Crystal, Symmetry, Case, Method, Remark, Result
Au1 Ca2 Cu1, Cmmm, -, SevenNet-0 (machine-learned potential), -, shear modulus (VRH average) 18.47 GPa; E_VRH 48.74 GPa; C11 66.73 GPa; C12 33.26 GPa; C13 34.88 GPa; C33 64.70 GPa
Fe3 Mn3 Sn2, Pm, -, PET-OMat-S (machine-learned potential), -, heat of formation 0.06 eV atom⁻¹
Co2PtPdSi2, P4mm, "Fe substituting for Co, 25% Fe", DFT-PBEsol, -, density of electronic states g(E) within roughly 0.4 eV on either side of the Fermi level 0.705 states/eV per atom; spin polarisation in the vicinity of the Fermi level -46.58 %; total magnetization of the cell 3.191 μ_B; largest local spin magnetic moment μ_spin 1.969 μ_B
In3 Pd2, P-3m1, "Sb incorporated on the In sublattice (SbIn) (11-fold site), 1 out of 18", MACE-MPA-0 (machine-learned potential), -, ΔE_sub 0.31 eV
Cs1 Hg1 Li1 Se2, Cmme, "In incorporated on the Hg sublattice (InHg), 1 out of 6", DFT-r2SCAN, -, ΔE_sub 0.86 eV
Lu4 O3 S1 Te3, C2, -, DFT-r2SCAN, doubtful, electron effective mass 0.08 m_e
CaMgLa2, P4/mmm, "(110) surface, 5.7 Å film", DFT-r2SCAN, -, E_surf 0.65 J m⁻²
F1 Mn1 O3 Sr2, P4/nmm, -, HSE12s, not the ground state, largest local spin magnetic moment μ_spin 3.476 μ_B
Nb2C (niobium subcarbide), P-3m1, "O incorporated on the C sublattice (OC), 1 out of 9", DFT-r2SCAN, -, unit-cell parameter a 3.135 Å; cell parameter along the c axis 4.966 Å; mean distance between the dopant and its 6 nearest neighbours 2.232 Å; volume change per atom -0.180 %
Au4 Mg4 Pd5, C2/m, "Hg incorporated on the Au sublattice (HgAu) (site 1 of 2), Hg doping level: 12.5%", DFT-r2SCAN, -, density of electronic states g(E) within roughly 0.4 eV on either side of the Fermi level 0.325 states/eV per atom
Au2 Ba1 Ge1 Te4, I222, "Al incorporated on the Ge sublattice (AlGe), 1 out of 4", DFT-HSE06, doubtful: it includes the strain energy of another functional's geometry, ΔE_sub -0.73 eV
TiGeO4, Pmc21, "neutral Ti vacancy, 24-atom cell, from the pure elements", DFT-r2SCAN, -, energy of formation 13.97 eV
Ca1 Rb2 S1 Se3 Zn2, Cm, -, SevenNet-0 (machine-learned potential), -, average volume per atom 28.3 Å³/atom
Pb4 Se3 Sn4 Te5, Cm, "Bi incorporated on the Pb sublattice (BiPb) (site 1 of 3), 1 out of 8", MACE-MPA-0 (machine-learned potential), -, ΔE_sub 0.52 eV
Au2 Bi1 Cu2 Sn3, P3m1, "neutral C interstitial defect (C_{i}), 32 atoms per supercell", HISS, -, density of electronic states g(E) within roughly 0.4 eV on either side of the Fermi level 0.321 states/eV per atom
half-Heusler VRuSb, -, "(110) surface plane, 6.3 Å slab", DFT-HSE06, doubtful: it includes the strain energy of another functional's geometry, E_surf 1.94 J m⁻²
Fr2CuF5, P4/mmm, -, BLYP+U, doubtful: the cell's symmetry or starting geometry may have kept it from a lower structure, density of electronic states g(E) within roughly 0.4 eV on either side of the Fermi level 0.115 states/eV per atom; spin polarisation in the vicinity of the Fermi level -46.17 %
LuFe4Ge2, P42/mnm, "(100) surface, 10.5 Å film", HSE12, -, net magnetic moment μ 1.58 Bohr magnetons per atom
SrCaPtAu, F-43m, -, DFT-PBEsol, -, bulk modulus 60 GPa
Ge6 In1 Te8, R-3, "2D sheet, 2-layer", HSE12s, -, density of electronic states g(E) within roughly 0.2 eV on either side of the Fermi level 0.467 states/eV per atom
S5 Sb6 Se1, P1, -, rev-vdW-DF2, -, average volume per atom 26.7 Å³/atom
Au2 Ca5, C2/c, -, HSE12s, -, density of electronic states g(E) within roughly 0.4 eV on either side of the Fermi level 0.662 states/eV per atom
Ga4 S1 Se3, C2/m, "neutral Se on the S site (SeS), 32 atoms per supercell", r²SCAN+D3(BJ), -, mean outward relaxation of the nearest neighbours around the defect 0.037 Å; greatest distance moved by any host atom 0.052 Å
Ca2 Ir1 Si1, R3m, -, DFT-r2SCAN, -, unit-cell parameter a 4.102 Å; cell parameter along the c axis 23.00 Å